First-principles data

With DFT-HSE06, we obtain for Ru at an interstitial site (Ruᵢ) in 4H-SiC (4H polytype, charge -1, spin 1/2, about C1 symmetry, nucleus: Si with 4 C at 1.76 to 1.90 Å, 3.81 Å from the atom with the most spin) (remark: the isotropic part lacks core polarization) a ²⁹Si a_iso of -32.5 MHz and a ²⁹Si anisotropic HFCC A_aniso (A∥ = A_iso + 2A_aniso) of -1.99 MHz.